Computed values

Compound  Symmetry  Case  Method  Remark  Result
Zr2CTe  P63/mmc  on the lattice of Zr2BTe  DFT-PBEsol  -  D(E) averaged from about 0.2 eV below to about 0.2 eV above EF 0.266 states/eV per atom
Ca3AlO  Pm-3m  +1% [110] uniaxial strain  HSE03  -  D(E) averaged from about 0.2 eV below to about 0.2 eV above EF 0.540 states/eV per atom
W4AlC2As  P-6m2  -  DFT-r2SCAN  -  D(E) averaged from about 0.2 eV below to about 0.2 eV above EF 0.578 states/eV per atom
ScReNi4  F-43m  -  DFT-HSE06  -  D(E) averaged from about 0.2 eV below to about 0.2 eV above EF 0.563 states/eV per atom; spin polarisation in the vicinity of the Fermi level -57.84 %; largest atomic spin magnetic moment 1.850 Bohr magnetons
CuAgPb2N2O2  Pm  -  DFT-r2SCAN  -  D(E) averaged from about 0.2 eV below to about 0.2 eV above EF 0.197 states/eV per atom
Ta3W4Ti  Pmm2  -  DFT-HSE06  -  D(E) averaged from about 0.2 eV below to about 0.2 eV above EF 0.706 states/eV per atom
LaGe5  Immm  -  DFT-PBEsol  -  D(E) averaged from about 0.2 eV below to about 0.2 eV above EF 0.432 states/eV per atom
W2Cu3Zn  P4/mmm  -  DFT-r2SCAN  -  D(E) averaged from about 0.2 eV below to about 0.2 eV above EF 0.440 states/eV per atom; intraband plasma frequency ωp (isotropic average) 6.117 eV; Drude plasma frequency for light polarized in the basal plane 6.904 eV; unscreened plasma frequency along c 4.114 eV; bulk resistivity × MFP, basal plane 7.970 10⁻¹⁶ Ω m²
Y2CuGa  Fm-3m  -  DFT-HSE06  -  D(E) averaged from about 0.2 eV below to about 0.2 eV above EF 0.496 states/eV per atom; average vF 3.762 10⁵ m/s; shear modulus (VRH average) 42.36 GPa; Young's modulus (Voigt–Reuss–Hill average) 105.7 GPa; C11 118.2 GPa; C12 45.44 GPa
ZrP  Fm-3m  -  DFT-HSE06  -  D(E) averaged from about 0.2 eV below to about 0.2 eV above EF 0.382 states/eV per atom; average vF 9.586 10⁵ m/s
Ag2Cu  I4/mcm  -  SCAN  -  D(E) averaged from about 0.2 eV below to about 0.2 eV above EF 0.295 states/eV per atom
damiaoite (PtIn2)  -  under +3% shear between [110] and [001]  LDA (VWN)  -  D(E) averaged from about 0.2 eV below to about 0.2 eV above EF 0.388 states/eV per atom; average vF 11.04 10⁵ m/s
BaHfAs2  R-3m  -  DFT-PBEsol  -  D(E) averaged from about 0.2 eV below to about 0.2 eV above EF 0.188 states/eV per atom; average vF 5.888 10⁵ m/s; shear modulus (VRH average) 40.14 GPa; Young's modulus (Voigt–Reuss–Hill average) 101.1 GPa; C11 114.0 GPa; C12 33.81 GPa
BaZn3Al4  P4/mmm  with the lattice vectors of CaZn3Al4  DFT-r2SCAN  -  D(E) averaged from about 0.2 eV below to about 0.2 eV above EF 0.274 states/eV per atom
Ti2Sn  I4/mmm  -  DFT-PBEsol  -  D(E) averaged from about 0.2 eV below to about 0.2 eV above EF 1.067 states/eV per atom; average vF 1.906 10⁵ m/s; intraband plasma frequency ωp (isotropic average) 2.636 eV; Drude plasma frequency for light polarized in the basal plane 2.393 eV; unscreened plasma frequency along c 3.064 eV; directionally averaged resistivity–mean free path product 16.13 10⁻¹⁶ Ω m²
orthorhombic Ag3Sn  -  -0.75% [010] uniaxial strain  rev-vdW-DF2  doubtful  D(E) averaged from about 0.2 eV below to about 0.2 eV above EF 0.269 states/eV per atom
Ti3S2Te4  P3m1  at 6 GPa  rVV10  doubtful: the average over energy may be far from the value at the Fermi level itself, and can even change the other way  D(E) averaged from about 0.2 eV below to about 0.2 eV above EF 0.479 states/eV per atom
WPt  Pmma  -  DFT-r2SCAN  -  D(E) averaged from about 0.2 eV below to about 0.2 eV above EF 0.587 states/eV per atom; average vF 4.347 10⁵ m/s
Rh2NiSb  I4/mmm  -  TASK  -  D(E) averaged from about 0.2 eV below to about 0.2 eV above EF 0.957 states/eV per atom; average vF 2.979 10⁵ m/s; spin polarisation in the vicinity of the Fermi level -64.78 %; largest atomic spin magnetic moment 0.664 Bohr magnetons
Hg2SnPbAs4  I-42m  on the lattice of Hg2SnGeAs4  DFT-r2SCAN  -  D(E) averaged from about 0.2 eV below to about 0.2 eV above EF 0.102 states/eV per atom
La2ZnGe  Fm-3m  -  DFT-HSE06  -  D(E) averaged from about 0.2 eV below to about 0.2 eV above EF 0.499 states/eV per atom; average vF 5.012 10⁵ m/s; shear modulus (VRH average) 29.49 GPa; Young's modulus (Voigt–Reuss–Hill average) 75.60 GPa; C11 84.44 GPa; C12 44.36 GPa
SrGaN  P4/nmm  -  DFT-PBEsol  -  D(E) averaged from about 0.2 eV below to about 0.2 eV above EF 0.173 states/eV per atom; intraband plasma frequency ωp (isotropic average) 3.429 eV; Drude plasma frequency for light polarized in the basal plane 3.898 eV; unscreened plasma frequency along c 2.209 eV; directionally averaged resistivity–mean free path product 29.85 10⁻¹⁶ Ω m²; bulk resistivity × MFP, basal plane 24.61 10⁻¹⁶ Ω m²
MoPd3  I4/mmm  -  DFT-PBEsol  -  D(E) averaged from about 0.2 eV below to about 0.2 eV above EF 0.759 states/eV per atom; average vF 3.808 10⁵ m/s; shear modulus (VRH average) 104.6 GPa; Young's modulus (Voigt–Reuss–Hill average) 274.6 GPa; C11 331.4 GPa; C12 210.8 GPa
ordered GeS0.5SeTe0.5  P3m1  -  SCAN+rVV10  -  D(E) averaged from about 0.2 eV below to about 0.2 eV above EF 0.435 states/eV per atom